{"formula": "*SiCl3N(C(CH3)(NCH3))(CH3) → *Me-amd + *SiCl3 on NiSi(111) (Ni/Si-term.)", "case": "Me-amd: N,N'-dimethylacetamidinate", "xc": "harmonic transition-state theory on RPBE//rev-vdW-DF2", "remark": "a lower, chelated state may have been missed; only an estimate, as no saddle converged; the reactant is unbound in this method, so this means little", "log10 of the rate constant of the forward reaction in s⁻¹ at 200 °C": 5.6, "log10 of the rate constant of the forward reaction in s⁻¹ at 300 °C": 7.0, "log10 of the rate constant of the forward reaction in s⁻¹ at 400 °C": 8.0}
{"formula": "the reaction C2H5* → CH3* + CH2* on Mo/N-terminated β-Mo2N(001)", "xc": "harmonic transition-state theory on RPBE//rev-vdW-DF2", "log10 of the rate constant of the forward reaction in s⁻¹ at 200 °C": 0.8, "log10 of the rate constant of the forward reaction in s⁻¹ at 300 °C": 3.0, "log10 of the rate constant of the forward reaction in s⁻¹ at 400 °C": 4.6, "common logarithm of the rate constant of the back reaction in s⁻¹ per site, at 300 °C and unit coverages": 2.4}